First-principles data

MgTaNi2 in P4/mmm | r2SCAN meta-GGA | reflectance (450 nm): 47 % | reflectance (550 nm): 50 % | reflectance (633 nm): 59 % | reflectance (650 nm): 60 %
NaNpBr4 in Imma | r2SCAN+U | net magnetic moment: 0.0 μB/atom
Sc4CoCu2Al in R-3m | r2SCAN meta-GGA | states at the Fermi level: 0.63 per eV per atom
FeSn3Se in Pm-3m | r2SCAN meta-GGA | calculated band gap: 0.8 eV